First-principles data

According to r2SCAN, MgCd5Se2Te4 [No. 156] has a frequency of the lowest Γ-point optical mode (negative values denote imaginary frequencies) of 18.91 cm⁻¹.
According to PET-OMat-S (machine-learned potential), MgAg2SnSe4 [No. 121] has a frequency of the lowest Γ-point optical mode (negative values denote imaginary frequencies) of 28.06 cm⁻¹.
According to MACE-MPA-0 (machine-learned potential), Fe2Co5Zn [I4/mmm] has a frequency of the lowest Γ-point optical mode (negative values denote imaginary frequencies) of 115.6 cm⁻¹.
According to HSE06, SrNi2Ga2 [No. 129] has a frequency of the lowest Γ-point optical mode (negative values denote imaginary frequencies) of 54.98 cm⁻¹.
According to PET-OMat-S (machine-learned potential), lanthanum antimonide [No. 123] has a frequency of the lowest Γ-point optical mode (negative values denote imaginary frequencies) of 71.10 cm⁻¹.
At the rev-vdW-DF2 level, chlorine [No. 64] shows a frequency of the lowest Γ-point optical mode (negative values denote imaginary frequencies) of 44.36 cm⁻¹.
At the PET-OMAD-S (machine-learned potential) level, Ga2B2N3P [R3m] shows a frequency of the lowest Γ-point optical mode (negative values denote imaginary frequencies) of 98.36 cm⁻¹.
According to rVV10, HfNbSe2Te2 [No. 8] has a frequency of the lowest Γ-point optical mode (negative values denote imaginary frequencies) of 69.80 cm⁻¹.
According to SevenNet-0 (machine-learned potential), RbMnC3N3 [No. 225] has a frequency of the lowest Γ-point optical mode (negative values denote imaginary frequencies) of 24.26 cm⁻¹.
At the PBEsol level, Ba3Mg2Cu2Sb4 [No. 164] shows a frequency of the lowest Γ-point optical mode (negative values denote imaginary frequencies) of 39.65 cm⁻¹.
At the PBEsol level, La4Li4SiGe3 [No. 5] shows a frequency of the lowest Γ-point optical mode (negative values denote imaginary frequencies) of 19.05 cm⁻¹.
According to PET-OMat-S (machine-learned potential), Zr2CoAs2 [No. 194] has a frequency of the lowest Γ-point optical mode (negative values denote imaginary frequencies) of -139.4 cm⁻¹.
At the LDA level, NaBaCdSb [No. 216] shows a frequency of the lowest Γ-point optical mode (negative values denote imaginary frequencies) of 67.23 cm⁻¹.
At the SevenNet-l3i5 (machine-learned potential) level, V6CrRu [Cmmm] shows a frequency of the lowest Γ-point optical mode (negative values denote imaginary frequencies) of 88.32 cm⁻¹.
According to PET-OMAD-S+D3(BJ) (machine-learned potential), SnZnSe2 [P3m1] has a frequency of the lowest Γ-point optical mode (negative values denote imaginary frequencies) of 22.96 cm⁻¹.
At the r2SCAN level, CdZn3S3Se [No. 8] shows a frequency of the lowest Γ-point optical mode (negative values denote imaginary frequencies) of 50.74 cm⁻¹.
According to MACE-MPA-0 (machine-learned potential), Co3RuNi4 [P4/mmm] has a frequency of the lowest Γ-point optical mode (negative values denote imaginary frequencies) of 81.99 cm⁻¹.
According to PET-OMAD-S (machine-learned potential), InAl3N2P2 [No. 35] has a frequency of the lowest Γ-point optical mode (negative values denote imaginary frequencies) of 112.0 cm⁻¹.
According to PBEsol, Co2BC3 [No. 69] has a frequency of the lowest Γ-point optical mode (negative values denote imaginary frequencies) of 106.8 cm⁻¹.
According to PET-OMAD-S (machine-learned potential), CuCdHgGaS4 [No. 82] has a frequency of the lowest Γ-point optical mode (negative values denote imaginary frequencies) of 47.03 cm⁻¹.
At the HSE06 level, ScWO4 [Cmmm] shows a frequency of the lowest Γ-point optical mode (negative values denote imaginary frequencies) of 118.6 cm⁻¹.
According to SG4, Pt5Sn2 [P4/mmm] has a frequency of the lowest Γ-point optical mode (negative values denote imaginary frequencies) of 71.58 cm⁻¹.
According to EAM (force field), NiTaMo4 [No. 65] has a frequency of the lowest Γ-point optical mode (negative values denote imaginary frequencies) of 111.0 cm⁻¹.
At the r2SCAN level, C12H30I4N2 [C2/m] shows a frequency of the lowest Γ-point optical mode (negative values denote imaginary frequencies) of 25.97 cm⁻¹, a one-third of the trace of the high-frequency dielectric tensor of 3.174 and a n_avg (long-wavelength limit, mean over directions) of 1.782.